Calculated properties

Within r²SCAN on HSE06 geometries, a Nᵢ center in bixbyite indium sesquioxide (charge +2, spin 1/2, about C1 symmetry, nucleus: In with 6 O at 2.10 to 2.27 Å, 2.85 Å from the atom with the most spin) is found to have a quadrupolar coupling constant C_Q of ¹¹⁵In of 206 MHz and a spin-up minus spin-down electron count in the atom's Voronoi cell of 0.005 electrons.